DFT results

* MgZnGeO4 (space group Imma, orthorhombic): HSE06@PBE theoretical direct band gap 3.864 eV
* Co2CuAl3 (space group C2/m, monoclinic), (001) plane strained biaxially by -2.4%: PBEsol D(E) averaged from about 0.2 eV below to about 0.2 eV above E_F 0.619 states/eV per atom, spin polarization near the Fermi level -24.11 %, largest single-site spin moment (m_max) 0.525 Bohr magnetons
* Nb3AlC2 (space group P6_3/mmc, hexagonal): LDA (VWN) D(E) averaged from about 0.4 eV below to about 0.4 eV above E_F 0.288 states/eV per atom
* cubic magnesium stannide: PW91 D(E) averaged from about 0.2 eV below to about 0.2 eV above E_F 0.079 states/eV per atom
* ordered In0.5Al0.5N (space group R3m, rhombohedral), pressure: 3 GPa: WC cell volume per atom 12.9 Å^3/atom
* ordered Ta0.75Nb0.25Ru (space group Pmmm, orthorhombic), pressure: 3 GPa: BLYP theoretical bandgap 0.00 eV
* Li3Cd (space group Fm-3m): LDA cell volume per atom 16.5 Å^3/atom
* stannite Cu2HgGeS4 (space group I-42m, tetragonal): r²SCAN (remark: without LO-TO splitting) ω_max(Γ) 373 cm⁻¹